Simulation summary

Compound & System & Theory & Remark & Result \\
\hline
pristine Cu(111) & reaction [C4H9S]* + Hf(OtBu)4 → OtBu* + [C4H9S]Hf(OtBu)3* (Hf(OtBu)4 = tetrakis(tert-butoxo)hafnium) at a full inhibitor layer of butanethiol (bound by BuSH → C4H9S* + ½ H2; 6.1 per nm²), less one molecule per cell,, 1.48 nm² of surface per supercell & r2SCAN+rVV10 & a surface atom is drawn up, over an unknown barrier; an inhibitor lifts off the surface, over an unknown barrier; an unconfirmed saddle & Bader charge of the reacting Cu atom at the transition state 0.48 e; Bader charge of the reacting S atom at the transition state -0.52 e; Bader charge of the reacting Hf atom at the transition state 2.51 e; Bader charge of the reacting O atom at the transition state -1.16 e \\
Cu2O(100) with bridging OH at an areal density of 5.6/nm², standing in for copper's native oxide & reaction RuCpEt(CO)2 → C9H9O2Ru* + H* (by C-H scission; RuCpEt(CO)2 = dicarbonyl(cyclopentadienyl)(ethyl)ruthenium), 1.43 nm² of surface per supercell & r2SCAN+rVV10 & - & Bader charge of the reacting Cu atom at the transition state 0.56 e; Bader charge of the reacting O atom at the transition state -1.19 e; Bader charge of the reacting C atom at the transition state -0.44 e; Bader charge of the reacting H atom at the transition state 0.44 e \\